Computed values

| Compound | Symmetry | System | Method | Remark | Defect formation enthalpy ΔH_f [eV] |
|---|---|---|---|---|---|
| AuCuSb | Pmm2 | neutral Sb vacancy (next to 6 Au and 3 Cu), 24-atom cell, from the pure elements | r2SCAN | doubtful: it includes the strain energy of another functional's geometry | 0.31 |
| PZT 50/50 | Amm2, no. 38 | neutral V_O (next to 2 Ti), pure-element reservoirs, 30-atom supercell | r2SCAN | doubtful: it includes the strain energy of another functional's geometry | 5.11 |
| Mg5ZnO6 | P-6m2, no. 187 | neutral V_O (site 1 of 4), pure-element reservoirs, 36-atom supercell | revTPSS | doubtful: it includes the strain energy of another functional's geometry | 6.39 |
| germanium carbide | P3m1, no. 156 | neutral V_Ge (site 4 of 5), in the carbon-rich limit, using a cell of 30 atoms | MACE-MPA-0 (machine-learned potential) | - | 5.59 |
| GeSi4 | Cm, no. 8 | neutral Si_i, in the silicon-rich limit, using a cell of 30 atoms | PET-MAD-S 1.6 (machine-learned potential) | - | 3.97 |
| CSi3 | P3m1, no. 156 | neutral V_Si (next to 1 C), in the silicon-rich limit, using a cell of 36 atoms | AM05 | doubtful: it includes the strain energy of another functional's geometry | -0.66 |
| TaNbC2 | P4/mmm, no. 123 | neutral N_i, pure-element reservoirs, 32-atom supercell | SevenNet-0 (machine-learned potential) | - | 1.82 |
| Ge5Si7 | P3m1, no. 156 | neutral Ge_Si (site 1 of 7), in the germanium-rich limit, using a cell of 36 atoms | PBEsol | - | 0.07 |
| calcium diazenide | I4/mmm, no. 139 | neutral H_i, in the nitrogen-rich limit, using a cell of 24 atoms | PBE+D4 | doubtful: it includes the strain energy of another functional's geometry | 0.84 |
| BeGeAsP | Pm, no. 6 | neutral V_P (next to 3 Be and 1 Ge), pure-element reservoirs, 32-atom supercell | WC | doubtful: it includes the strain energy of another functional's geometry | 2.15 |
| YSc3O6 | R3, no. 146 | neutral V_Sc (site 3 of 3), pure-element reservoirs, 40-atom supercell | PBE | - | 12.81 |
| ZrTiS2Se2 | P-3m1, no. 164 | neutral V_Zr, pure-element reservoirs, 24-atom supercell | LDA | doubtful: it includes the strain energy of another functional's geometry | 8.94 |
| α-PbO2 | Pbcn | neutral Pb vacancy, 24-atom cell, Pb-rich | r2SCAN | - | 9.69 |
| HfSiC2 | P3m1 | neutral C vacancy (site 3 of 6), 36-atom cell, from the pure elements | PBE | doubtful: it includes the strain energy of another functional's geometry | 1.75 |
| Ru5Ir | R32, no. 155 | neutral V_Ru (next to 3 Ir and 9 Ru), in the iridium-rich limit, using a cell of 24 atoms | r2SCAN | - | 2.65 |
| Mg6CdZnO8 | P4/mmm, no. 123 | neutral Cd_Mg (site 1 of 3), pure-element reservoirs, 32-atom supercell | LDA | doubtful: it includes the strain energy of another functional's geometry | 3.31 |
| InGaAs2 | P1, no. 1 | neutral In_Ga (site 1 of 3), pure-element reservoirs, 24-atom supercell | MACE-MPA-0+D3(BJ) (machine-learned potential) | - | 0.19 |
| fluorite-type lanthanum dihydride | Fm-3m, no. 225 | neutral H_i, in the hydrogen-rich limit, using a cell of 48 atoms | PBEsol | - | -0.62 |
| MoW2N3 | R32 | neutral B interstitial, 24-atom cell, from the pure elements | r2SCAN | doubtful | 3.14 |
| MgZnO2 | R-3m, no. 166 | neutral Mg_Zn, pure-element reservoirs, 28-atom supercell | vdW-DF-cx | doubtful: it includes the strain energy of another functional's geometry | -2.74 |
| Ga2PAs | P3m1 | neutral Ga vacancy (site 5 of 6), 36-atom cell, from the pure elements | PET-OMat-S (machine-learned potential) | - | 3.99 |
| Si2GeSn | P-4m2, no. 115 | neutral Si_Sn, pure-element reservoirs, 32-atom supercell | r2SCAN | doubtful: it includes the strain energy of another functional's geometry | -0.37 |
| MgZnGe2O6 | Pmc21 | neutral Zn vacancy, 40-atom cell, from the pure elements | PBE | - | 5.40 |
| β-sodium disulfide | P63/mmc, no. 194 | neutral V_Na (site 2 of 2), in the sodium-rich limit, using a cell of 32 atoms | r2SCAN | - | 2.71 |